First-principles data

La2O3 (amorphous), reaction La-O + CH3OH → La-OCH3 + H-O of one molecule with one La-O bond, at one 2.37 Å bond picked for a low transition state, with the attacked La bonded to 5 O, and the leaving O to 4 La at angles of 103°, 112° and 139° to the bond, in the product by r²SCAN+rVV10 (remark: a learned potential made the glass; other bonds change too; the molecule falls apart with no barrier; the attacked bond doesn't fully break) → Bader effective charge of the La being attacked 2.06 e, atoms-in-molecules (AIM) net charge of the leaving oxygen -1.40 e, Bader effective charge of the O atom originating from the molecule -1.25 e, net Bader charge on the transferring H 0.61 e